DFT results

crystal & space group & system & measured & theory & result \\
\hline
CsCl-type CdSr & - & neutral interstitial N, 32-atom supercell & - & DFT-PBEsol & maximum displacement of a host atom from its unrelaxed position 0.255 Å \\
ordered In$_{0.5}$Ga$_{0.5}$As & No. 156 & (11$\bar{2}$0) facet, film 8.3 angstroms in thickness & In0.5Ga0.5As (alloy, F-43m): band gap 0.72 eV (polycrystal, 300 K, direct, n = 5e16 to 2.5e18 cm-3, photoconductivity) & DFT (r2SCAN) & computed band-gap energy 1.56 eV \\
Ti$_{2}$ZrN$_{3}$ & No. 164 & neutral Zr vacancy defect, 24-atom supercell & - & DFT-PBE & DOS near E$_{F}$ (about ±0.4 eV) 0.355 states/eV per atom \\
MoWSe$_{2}$Te$_{2}$ & No. 156 & - & - & r2SCAN+rVV10 & lattice constant a 3.415 Å; c 27.37 Å \\